Simulation summary

optB86b-vdW on r2SCAN geometries run on WC (space group P-6m2, no. 187), vacancy-mediated Co diffusion, substituting for W, as a complex with a vacant W site finished: transition-state cobalt magnetic moment = 0.0 μB
r2SCAN run on Zr (space group P63/mmc, no. 194), Co in an interstitial position (Co_i) finished: magnetic moment on the Co atom = 0.0 μB, defect relaxation volume = 12.6 Å^3, minimum Co-Zr distance = 2.39 Å
RPBE on r2SCAN geometries run on Ti2AlN (space group P63/mmc), Co migration by the vacancy mechanism, on Al's site, paired with a vacancy of Al finished: transition-state cobalt magnetic moment = 0.98 μB
optB86b-vdW on r2SCAN geometries run on Ti2AlC (space group P63/mmc), interstitial Co finished: magnetic moment on the Co atom = 0.0 μB